Calculated properties

| Crystal | Space group | System | Method | Remark | Result |
|---|---|---|---|---|---|
| GeO2 on Ge(001) | - | O atom (bonded to 1 H at 1.00 Å and 2 Ge at 1.81 to 2.06 Å; bonded to the added H; 1.9 Å into the amorphous GeO2 from the interface) at interstitial H (charge -1; 1.0 Å into the amorphous GeO2 from the interface) in a stack | HSE06 ΔSCF | atoms' shifts narrowly missed their lab check; one small model of the interface; includes a wider rearrangement of the stack; atoms move off their sites; the H stays a proton, with its electrons on the stack's own atoms | O 1s CLS vs. the same atom with the defect absent 0.58 eV |
| amorphous In-Zn oxide (In:Zn = 2:1) | - | O atom (neighbours Zn at 2.01 Å (which has 4 O), In at 2.11 Å (5 O), In at 2.11 Å (6 O); 2.48 Å from the defect) at an O vacancy with one H 3.8 Å away (charge -1; as H on metal; the missing O was bonded to 3 In and 1 Zn; the metals nearest to the vacant site are Zn at 1.8 Å, In at 1.8 Å, In at 2.2 Å, Zn at 2.9 Å and In at 3.2 Å) | HSE06 ΔSCF on r2SCAN geometries | not checked against measurements; a learned potential made the glass; it may ionize in a larger cell; metals trap two of the electrons, and in HSE06 such forms are almost never as stable as charge +1; without the cell's charged background, about 0.2 eV higher per unit of positive charge | O 1s core-level binding energy shift relative to the O average in the defect-free film -0.87 eV |
| fluorinated m-ZrO<sub>2</sub>(-111) with 18.0 F/nm² | - | reaction Zr* + 4 F* + CH3OH(g) → Zr vacancy + ZrF3(OCH3)(g) + HF(g) at a top Zr atom (originally bonded to 6 F; already out on the surface, 6.4 Å from its lattice site), 1.33 nm² cell of a rebuilt version of the surface | HSE06-D3(BJ)//r2SCAN+rVV10 | r2SCAN+rVV10 missed its lab check on which materials etch; the surface has many rebuilt forms, and lower ones may exist; the surface is metastable, as it has a lower form | ΔE<sub>rxn</sub> per atom removed (overall reaction) 2.78 eV |
| vacancy-compensated Ho-doped Pca2₁ HfO<sub>2</sub>, Ho on 6.25% of cation sites and vacancies on 1.56% of O sites | - | σ = 0, Hf<sub>30</sub>Ho<sub>2</sub>O<sub>63</sub> SQS (one configuration), monodomain, direction 1 = longest axis, direction 3 = +P defined from the fluorite structure | DFT (LDA) | not checked against measurements | elastic constant C<sub>44</sub> 90 GPa; elastic constant C<sub>55</sub> 89 GPa; elastic constant C<sub>66</sub> 128 GPa |
| reaction Rh(EtCp)(chd)* → Rh(cyclo[CH2CHCHCHCHCH])(EtCp)* + H* on Rh(211) precovered with 11.2 H per nm² | - | 1.78 nm² cell, chd: 1,3-cyclohexadiene | r2SCAN+rVV10//rev-vdW-DF2 | the same calculation in rev-vdW-DF2 missed its lab check on clean surfaces' barriers; the barrier may be far too high, as the path may not begin at the reactant's lowest pose; only an estimate, as no saddle converged; the slab's lower magnetic state isn't used; further bonds break past the saddle | E<sub>TS</sub> − E<sub>IS</sub>, with the adsorbed reactant as initial state 0.95 eV; transition-state level on the energy profile, with the gas-phase reactant as zero -2.63 eV |
| second intermediate of Si-O bond breaking in the aqueous etching of SiO<sub>2</sub> by H<sub>3</sub>PO<sub>4</sub> (modeled with the Si(OSiH<sub>3</sub>)(OH)<sub>2</sub>-OSiH<sub>3</sub> cluster) | - | 2 further explicit waters, etchant at 1 mol/L, associative path; at this point: adduct | ωB97M-V/SMD//B3LYP-D4 | - | Wiberg bond index (WBI) for the Si-O bond to the departing group 0.36; partial charge on the central Si from IAO population analysis 1.89 e; IAO charge on the leaving O -0.84 e |
| amorphous Al2O3 with 7.2 F per nm² | - | C atom (bonded to 2 F and C; C-F 1.30 Å, C-C 1.33 Å) of intact adsorbed hexafluorobutadiene, coverage 0.90 per nm² | r2SCAN ΔSCF on r2SCAN+rVV10 geometries | its lab check passed, but had no case like this; one small patch, and a learned potential made the glass; the surface is metastable, as it has a lower form | C 1s core-level binding energy (CLBE, from the surface's pre-adsorption vacuum level, aligned to one measured peak) 296.88 eV |
| β-ZrF<sub>4</sub> (-111) surface | - | reaction Zr(C2H5)2* + F* + Zn(C2H5)2(g) → Zr(C2H5)3* + ZnF(C2H5)(g) at a top Zr atom (originally bonded to 6 F), A = 1.80 nm² per surface cell | RPBE//r2SCAN+rVV10 | not checked against measurements | ΔE<sub>rxn</sub> for the ligand-uptake step 1.30 eV |
| ruthenium aluminide (RuAl) | #221 | N–N interstitial–interstitial complex, CsCl structure, 108-atom host supercell | DFT-r2SCAN | not checked against measurements | binding energy of the lowest-energy configuration found (positive = attractive) -0.054 eV |
| ferroelectric lithium tantalate | - | tantalum-site rhenium (Re<sub>Ta</sub>) | DD-RSH-CAM | spin-orbit coupling matters here, and is left out; a charge may not be stable; less sure for a partly filled d or f shell | (-/2-) thermodynamic transition level above the valence band edge 6.06 eV; (-/2-) thermodynamic transition level below the conduction band edge 0.48 eV |
| α-quartz silicon dioxide | #154 | silicon-site hafnium complexed with silicon-site hafnium (Hf<sub>Si</sub>–Hf<sub>Si</sub>), charge +1, spin 1/2, about C1 symmetry, nucleus: Si with 4 O at 1.59 to 1.63 Å, 3.53 Å from the atom with the most spin | DFT-HSE06 | - | spin-up minus spin-down electron count in the atom's Voronoi cell 0.000 electrons; integrated d spin density inside the atomic PAW sphere 0.001 electrons |
| P substituting for Si at the coincidence interface of C54 TiSi2(001) with N-terminated TiN(111) | - | one solute atom per 1.38 nm², matched at 7:19 surface cells, rotated by 4.2°, TiN strained by -3.1% and -3.6%, with a the shortest axis and c the longest | DFT-PBEsol | the same calculation in r2SCAN missed its lab check; an idealized interface, with no sites tried inside the TiN; may depend strongly on the coverage; the conductor would break within itself first; the fracture surfaces are metastable | solute-induced change in the work of separation per solute atom in the Rice-Wang model, solute on the TiSi<sub>2</sub> side after fracture (negative = embrittling) -1.14 eV |